Computed values

* free-standing ZrO2 slab (parent phase: polar orthorhombic Pca21, orientation: (001), cation layers: 6), [001] polar axis, 1×2 in-plane cell, 3 F⁻ per 53 Å² cell added to the positive side, each paired with one F replacing O on the negative side: LDA on r2SCAN+rVV10 geometries (remark: not checked against measurements; it may have no barrier to the lower form; only metastable) E_vac(P+ face) − E_vac(P− face) -0.31 eV